{"formula": "interstitial O atom in the vicinity of the a-HfO2/a-In3GaZn2O8 interface", "case": "0.4 Å into the amorphous In3GaZn2O8 from interface 1, bonded to 1 Hf + 1 O + 2 Zn at charge 0, bonded to 2 In + 2 Zn at charge -2", "xc": "HSE06 hybrid DFT", "remark": "one site in one model; a metastable level; the glass itself may hold the carrier; not converged with the cell's size; this method missed its lab check", "0/-1 CTL referenced to the VBM of amorphous In3GaZn2O8 [eV]": 2.00, "E_CBM(a-In3GaZn2O8) − ε(0/-1) [eV]": 0.26, "0/-1 CTL referenced to the VBM of amorphous HfO2 [eV]": 2.40, "E_CBM(a-HfO2) − ε(0/-1) [eV]": 3.15}